Computed values

| Formula | Symmetry | System | Theory | Remark | Result |
|---|---|---|---|---|---|
| BeHg5Te6 | Cm | Au substituting for Hg (site 1 of 3), 1 in 15 | rev-vdW-DF2 | doubtful: it includes the strain energy of another functional's geometry | energy of substitution 0.53 eV |
| (110) NbCoCuIn surface | F-43m | 10.8-Å-thick slab | HISS+SOC | - | work function φ 4.62 eV |
| Pd5Sn | R32 | neutral H interstitial, 24-atom cell | rMGGAC | - | electronic DOS in a window of about ±0.4 eV centered on the Fermi energy 0.598 states/eV per atom |
| (110) CaLa₂Zn surface | P4mm | 10.3-Å-thick slab | rev-vdW-DF2 | - | electronic DOS in a window of about ±0.2 eV centered on the Fermi energy 1.160 states/eV per atom |
| NaGeP | P63mc | (11-20) surface, 5.4 Å film | HISS | - | electron affinity (EA) 2.77 eV |
| LaPdAg2In4 | R-3m | - | MACE-MPA-0 (machine-learned potential) | - | wavenumber of the lowest-lying optical phonon at the Brillouin zone centre (negative if imaginary) 44.80 cm^-1 |
| La₃Ti₂N₆ | - | (101) surface slab, approximately 8 Å thick, indexed in the unit cell of the ordered structure | HISS | doubtful: this k-mesh is coarse for a metal | work function φ 4.43 eV |
| (11-20) NiAgCu₂ surface | R-3m | 6.6-Å-thick slab | LDA | - | calculated E_gap 0.00 eV |
| (100) CaBe₂N₂ surface | I4/mcm | 11.1-Å-thick slab | r2SCAN | - | surface energy σ 2.59 J/m2 |
| ScGeSe₃ | Cmc2₁ | - | vdW-DF2 | - | electronic DOS in a window of about ±0.2 eV centered on the Fermi energy 0.434 states/eV per atom |
| (110) Tl₂Cu₂SnSe₄ surface | Fmm2 | 4.0-Å-thick slab | HSE06 | - | surface energy σ 0.19 J/m2 |
| Ba₂Ag | I4/mmm | - | r2SCAN | - | electronic DOS in a window of about ±0.2 eV centered on the Fermi energy 0.936 states/eV per atom; average Fermi velocity 3.940 10⁵ m/s |
| (10-10) BaMgAu₂Zn₂ surface | P-3m1 | 3.9-Å-thick slab | HSE06 | doubtful | electronic DOS in a window of about ±0.2 eV centered on the Fermi energy 0.276 states/eV per atom |
| Ba3In2Ge2 | Immm | - | PET-MAD-S 1.6 (machine-learned potential) | - | modulus of rigidity (Hill average) 19.96 GPa; VRH-averaged elastic modulus E 49.99 GPa; isotropic Poisson ratio (VRH) 0.252; longitudinal wave velocity of the polycrystalline aggregate 3.325 km/s; speed of sound (shear waves, polycrystal) 1.914 km/s; θD from elastic constants 194.8 K |
| (110) Sn₃GeSe₄ surface | P2/c | 10.5-Å-thick slab | WC | doubtful: it includes the strain energy of another functional's geometry | surface energy σ 0.31 J/m2 |
| (100) Ba₂TaS₂Se₂ surface | I4/mmm | 4.8-Å-thick slab | HSE06 | doubtful: it includes the strain energy of another functional's geometry | surface energy σ 0.45 J/m2 |
| Sc₃Cu₂Zn | P4/mmm | substitutional Al on the Zn site, 1/4 substitution | r2SCAN | - | lattice parameter a 3.275 Å; cell parameter along the c axis 9.871 Å; doped-site bond distance d_avg, averaged over the 8 nearest neighbours 2.912 Å; change in cell volume per atom 0.535 % |
| MgZrPd₂ | Cmcm | - | SevenNet-l3i5 (machine-learned potential) | - | mean atomic volume 18.3 Å3/atom |
| Ti₂GaN | P6₃/mmc | substitutional Zr on the Ti site, 1/16 substitution | HSE06 | - | electronic DOS in a window of about ±0.4 eV centered on the Fermi energy 0.314 states/eV per atom |
| SnSi₅CGe₅ | Pmm2 | neutral Sn vacancy, relative to the pure elements, supercell of 48 atoms | HSE06 | doubtful: it includes the strain energy of another functional's geometry | E_f 0.22 eV |
| InGa₂BAs₄ | R3m | substitutional Hg on the In site, 1/4 substitution | r2SCAN | - | energy of substitution 0.91 eV |
| SnGe₁₅ | P-42m | - | r²SCAN+SOC | - | electronic DOS in a window of about ±0.4 eV centered on the Fermi energy 0.028 states/eV per atom |
| Ta2Mo | C2/m | W substituting for Mo, 1 in 12 | PBEsol | - | electronic DOS in a window of about ±0.4 eV centered on the Fermi energy 0.864 states/eV per atom |
| antiperovskite Sc₃InN | Pm-3m | substitutional W on the In site, 1/8 substitution | WC | - | electronic DOS in a window of about ±0.4 eV centered on the Fermi energy 0.526 states/eV per atom |
| Au₃Ga₂Al | - | (001) surface slab, ~10 Å slab cut parallel to {001} of the tetragonal parent structure, with Pt occupying the outermost Au sites | HSE06 | - | calculated E_gap 0.00 eV |
| ZnInGa | P-1 | - | PBEsol | - | lattice parameter a 3.999 Å; unit-cell parameter b 5.233 Å; cell parameter along the c axis 6.345 Å; mass per unit volume 7.165 g/cm3; mean distance to the closest neighbouring atom 2.646 Å; mean separation ⟨d⟩ between gallium and its 4 closest neighbors 2.672 Å |
| Y₂Se₂Te | Immm | substitutional P on the Te site, 1/7 substitution | r²SCAN+D3(BJ)-ATM | - | energy of substitution 1.84 eV |
| (0001) CoNi₂ surface | P-3m1 | 12.0-Å-thick slab | PET-OMat-S (machine-learned potential) | - | surface energy σ 1.89 J/m2 |
| Ti3NiS6 | R-3 | - | PBEsol | - | electronic DOS in a window of about ±0.4 eV centered on the Fermi energy 0.431 states/eV per atom |
| CsPd₂F₅ | C2/c | neutral interstitial H, 32-atom simulation cell | r²SCAN+D3(BJ)-ATM | - | electronic DOS in a window of about ±0.4 eV centered on the Fermi energy 0.249 states/eV per atom |
| Pt₅Sn | C2/m | neutral interstitial B, 36-atom simulation cell, Pt-rich chemical potentials | SevenNet-0 (machine-learned potential) | - | E_f -0.55 eV |
| HfNi₄Au | F-43m | substitutional Co on the Ni site, 1/16 substitution | PBEsol | - | energy of substitution 0.48 eV |